First-principles data

Within r2SCAN + transition-state theory, the V_O-2H complex in a-GaZnO with Ga:Zn = 1:5 (averaged over sites) (remark: a learned potential made the glass; not checked against measurements) is found to have a lg of the lowest-barrier 2 metal–H → H2 rate in s⁻¹, 0 charge state, 100 °C of -10.9, a lg of the lowest-barrier 2 metal–H → H2 rate in s⁻¹, 0 charge state, 250 °C of -3.8 and a lg of the lowest-barrier 2 metal–H → H2 rate in s⁻¹, 0 charge state, 400 °C of 0.2.
the V_O+H complex in a-InZnO with In:Zn = 1:5 (averaged over sites) was studied in HISS + transition-state theory with r2SCAN prefactors (remark: a learned potential made the glass; not checked against measurements), where its log10 of the hop rate (s⁻¹) for the lowest-barrier H jump between metal atoms, charge state +1, 250 °C equals 0.8.
O interstitial in amorphous In-Ga-Zn-O (In:Ga:Zn = 1:1:4) (averaged over sites) was studied in HSE06 + transition-state theory with r2SCAN prefactors (remark: a learned potential made the glass; not checked against measurements; it may sooner change its charge at most sites; a lower hop is often missed), where its log10 ν for the lowest-barrier O–O bond handover to another pair of O, ν in s⁻¹, q = 0, at 100 °C equals -5.6, its log10 ν for the lowest-barrier O–O bond handover to another pair of O, ν in s⁻¹, q = 0, at 250 °C equals -0.2 and its log10 ν for the lowest-barrier O–O bond handover to another pair of O, ν in s⁻¹, q = 0, at 400 °C equals 2.8.
H_O (one H on an O site) in amorphous In-Al-Zn oxide with In:Al:Zn = 3:1:2 (averaged over sites) was studied in r2SCAN + transition-state theory (remark: a learned potential made the glass; not checked against measurements; in r2SCAN it would probably ionise first at some sites), where its log₁₀ Γ (Γ in s⁻¹), minimum-barrier hop from metal-bonded H to hydroxyl, charge +1, T = 100 °C equals 1.2, its log₁₀ Γ (Γ in s⁻¹), minimum-barrier hop from metal-bonded H to hydroxyl, charge +1, T = 250 °C equals 4.5 and its log₁₀ Γ (Γ in s⁻¹), minimum-barrier hop from metal-bonded H to hydroxyl, charge +1, T = 400 °C equals 6.5.
Within HSE06 (relaxed in HSE06) + transition-state theory with r2SCAN prefactors, F at an interstitial site in amorphous InGaZnO4 formed by cooling at 270 K/ps (averaged over sites) (remark: a learned potential made the glass; not checked against measurements; a lower hop is often missed; one hop doesn't show how mobile it is) is found to have a log10 of the F hopping rate in s⁻¹ over the lowest barrier, charge state -1, at 100 °C of 0.1, a log10 of the F hopping rate in s⁻¹ over the lowest barrier, charge state -1, at 250 °C of 3.8 and a log10 of the F hopping rate in s⁻¹ over the lowest barrier, charge state -1, at 400 °C of 5.8.
Within HSE06 (relaxed in HSE06) + transition-state theory with r2SCAN prefactors, an O vacancy holding one H in amorphous In-Ga oxide (In:Ga = 1:1) (mean over sites) (remark: a learned potential made the glass; not checked against measurements; in r2SCAN it would probably ionise first at some sites) is found to have a log10 of the hop rate (s⁻¹) for the lowest-barrier H jump between metal atoms, charge state +1, 100 °C of -7.0 and a log10 of the hop rate (s⁻¹) for the lowest-barrier H jump between metal atoms, charge state +1, 250 °C of -1.2.
Within HISS + transition-state theory with r2SCAN prefactors, chlorine incorporated in place of oxygen in an amorphous oxide of In, Ga and Zn in the atomic ratio 4:2:3 (averaged over sites) (remark: a learned potential made the glass; not checked against measurements; a lower hop is often missed; one hop doesn't show how mobile it is) is found to have a log10 of the Cl hopping rate in s⁻¹ over the lowest barrier, charge state +1, at 100 °C of -9.1, a log10 of the Cl hopping rate in s⁻¹ over the lowest barrier, charge state +1, at 250 °C of -2.9 and a log10 of the Cl hopping rate in s⁻¹ over the lowest barrier, charge state +1, at 400 °C of 0.5.
Cl interstitial in amorphous Ga2O3 (averaged over sites) was studied in HSE06 + transition-state theory with r2SCAN prefactors (remark: a learned potential made the glass; not checked against measurements; a lower hop is often missed; one hop doesn't show how mobile it is), where its log10 of the Cl hopping rate in s⁻¹ over the lowest barrier, charge state -1, at 100 °C equals -11.3, its log10 of the Cl hopping rate in s⁻¹ over the lowest barrier, charge state -1, at 250 °C equals -4.3 and its log10 of the Cl hopping rate in s⁻¹ over the lowest barrier, charge state -1, at 400 °C equals -0.5.